Calculated properties

Crystal	Theory	Remark	Barrier to pass through the sheet from its deepest site [eV]
one W atom on free-standing monolayer 1H-MoS2 with O in place of one S of the upper face	rev-vdW-DF2 on r2SCAN+rVV10 geometries	not checked against measurements; the atom pulls one of the sheet's from its place; assumes that the spin changes freely; a lower state that displaces an atom of the sheet isn't counted	3.58
single Rh atom on free-standing monolayer 1H-TaS2 with a single Ta vacancy	r2SCAN+rVV10 on rev-vdW-DF2 geometries	not checked against measurements; leaving the opening costs more; noisy, as this method makes the sheet falsely magnetic	4.18
one Al atom on free-standing monolayer 1T-SnS2 with two S vacancies, one in each face and as close as they can be	HSE06+rVV10 on r2SCAN+rVV10 geometries	not checked against measurements	1.70
single Mo atom on freestanding pristine monolayer PtSe2 in the 1T phase	HSE06+rVV10 on r2SCAN+rVV10 geometries	not checked against measurements	2.07
isolated Nb atom on suspended single-layer h-BN with a V_B defect whose 3 nearest-neighbour atoms are replaced by O	r2SCAN+rVV10	not checked against measurements; assumes that the spin changes freely	1.79
one Ru adatom on free-standing monolayer 1H-MoS2 with a 21.8° pentagon-heptagon tilt boundary containing S-S bonds	RPBE on r2SCAN+rVV10 geometries	not checked against measurements; assumes that the spin changes freely; leaving the opening costs more	1.28
single Ta atom on freestanding pristine monolayer SnS2 in the 1T phase	rev-vdW-DF2 on r2SCAN+rVV10 geometries	not checked against measurements; may not be converged; a lower state that displaces an atom of the sheet isn't counted	3.64
Ga adatom on free-standing 1L 1H-WS2 with a V_W + 3V_S defect complex of adjacent sites, cut from the upper face	RPBE on r2SCAN+rVV10 geometries	not checked against measurements; leaving the opening costs more	0.85
single Co adatom on free-standing pristine monolayer 1H-WSe2 under 6% biaxial tensile strain	rev-vdW-DF2 on r2SCAN+rVV10 geometries	not checked against measurements; may not be converged; assumes that the spin changes freely	1.19
single Y atom on free-standing monolayer 1H-MoS2 with a single Mo vacancy	RPBE on r2SCAN+rVV10 geometries	not checked against measurements; leaving the opening costs more	3.18
single Au atom on free-standing monolayer 1H-MoTe2 with a single Mo vacancy	r2SCAN+rVV10	not checked against measurements; leaving the opening costs more	2.45